Task: estimate the LDA on r2SCAN+rVV10 geometries result for a wurtzite Al0.67Sc0.33N(0001) capacitor with short-circuited Pt(111) electrodes (8 cation planes thick, ordered alloy with zigzag chains of the rarer cation, fcc Pt strained to fit the film, single domain, with 1 N added for each outermost cation at its top interface, polarized toward the top interface) (remark: not checked against measurements; includes any change in the interface's reconstruction).
Answer: nitrogen addition energy measured from the stoichiometric interface, with an uncorrected N2 reference at 0 K 0.25 eV per N added